Computed values

| Compound | Space group | System | measured | Theory | Remark | Result |
|---|---|---|---|---|---|---|
| HfZr₂N₃ | C2/c | - | - | DFT (PBEsol) | - | density 9.573 g/cm³; mean distance to the nearest neighbour 2.248 Å; lattice constant a 5.556 Å; lattice constant b 9.621 Å; lattice constant c 5.548 Å; β of the conventional cell 109.5 ° |
| SnGeO₄ | Cmmm | (001) in-plane biaxial strain of -0.75% | - | HSE06@PBE | - | calculated band gap 2.85 eV |
| NbSSe | - | freestanding sheet, biaxial in-plane strain ε = -0.75% | - | DFT-LDA | doubtful | work function 5.86 eV |
| HfSnS₄ | P3̄m1 | - | - | PBE+D3(BJ) | - | elastic constant C33 37.41 GPa; elastic constant C44 10.85 GPa; Poisson's ratio (Hill average) 0.226 |
| MgZn₅O₆ | P31m | (101̄0) in-plane biaxial strain of +2% | - | DFT-LDA | - | volume 11.5 Å³ per atom |
| CaMgFeH₆ | F4̄3m | (110) in-plane biaxial strain of +1.5% | - | DFT (PBE) | - | lowest optical phonon at the zone centre (negative if imaginary) 169.1 cm⁻¹ |
| WMoSe₂Te₂ | P3m1 | - | - | PBE+D3(BJ) | without LO-TO splitting | highest zone-center phonon frequency 320 cm⁻¹ |
| Cr₂WHfN₄ | P3m1 | (0001) plane strained biaxially by -3%, remaining dimensions unchanged | - | SevenNet-l3i5 (machine-learned potential) | - | energy relative to the unstrained cell 27.05 meV/atom; mean in-plane stress, positive in tension -16.85 GPa |
| MnCoF₄ | Cmmm | - | - | DFT (PBEsol) | - | formation energy -1.96 eV per atom |
| MnFe₂CoNi₂ | P2/m | -0.8% uniaxial strain parallel to [010] | - | DFT (PBE) | - | net magnetic moment 1.96 μB per atom |
| AgCu₃Co₂Sb₂ | R3m | - | - | MACE-MPA-0 (machine-learned potential) | - | bulk modulus 79 GPa |
| ZnAl₆SiN₈ | Pm | - | - | DFT (PBE) | - | mean electron effective mass 0.30 electron masses |
| LaYS₃ | P3m1 | +2.4% uniaxial strain parallel to [0001] | - | DFT (PBE) | - | lowest optical phonon at the zone centre (negative if imaginary) 76.00 cm⁻¹; mean electronic relative permittivity 6.870 |
| CH | P-3m1 | - | - | HSE06@PBE | - | calculated band gap 4.78 eV |
| Ga₇AlP₃As₅ | Cm | - | - | GFN1-xTB (tight binding) | - | volume 23.1 Å³ per atom |
| Hf₂Si₃C₅ | P3m1 | - | - | DFT (PBEsol) | doubtful | hole mass (harmonic mean over directions) 1.502 m_e |
| CuGaW₂O₈ | P2 | - | - | MACE-MPA-0 (machine-learned potential) | - | shear modulus (Hill average) 47.40 GPa; Young's modulus (Hill average) 128.1 GPa; Poisson's ratio (Hill average) 0.351; longitudinal speed of sound in a polycrystal 5.209 km/s; transverse speed of sound in a polycrystal 2.493 km/s; elastic Debye temperature 370.7 K |
| marcasite-type OsP₂ | - | - | formation enthalpy -0.477 eV/atom (298 K) | DFT (PBEsol) | - | formation energy -0.60 eV per atom |
| TiRuIrAl | P4mm | - | - | DFT (PBE) | - | shear modulus (Hill average) 95.52 GPa; Young's modulus (Hill average) 250.1 GPa; elastic constant C11 295.2 GPa; elastic constant C12 212.2 GPa; elastic constant C13 137.3 GPa; elastic constant C33 403.8 GPa |
| W₂Mo₃N₅ | P6̄m2 | (0001) in-plane biaxial strain of +0.8% | - | DFT (PBEsol) | doubtful | density of states within about 0.2 eV of the Fermi level 0.577 states/eV per atom; energy relative to the unstrained cell 2.571 meV/atom |
| PtNi3Al4 | P4/mmm | +2.4% biaxial strain in the (001) plane | - | DFT (PBE) | - | lattice constant a 2.983 Å; lattice constant c 11.58 Å; density 7.719 g/cm³; mean distance to the nearest neighbour 2.542 Å; shortest distance from Pt to its first shell of neighbours 2.654 Å; longest distance from Pt to its first shell of neighbours 2.994 Å |
| NiPd | P6̄m2 | keeping the NiCu lattice | - | DFT (PBEsol) | - | mean distance to the nearest neighbour 2.467 Å; mean distance from the Pd site to its 12 nearest neighbours 2.481 Å |
| Zr₂CN | Imma | - | - | DFT (PBE) | - | density of states within about 0.4 eV of the Fermi level 0.254 states/eV per atom; energy relative to the R-3m order -0.361 meV/atom |
| MnBiTe₃ | C2/m | - | - | DFT-LDA | - | largest spin moment on one atom 3.415 μB |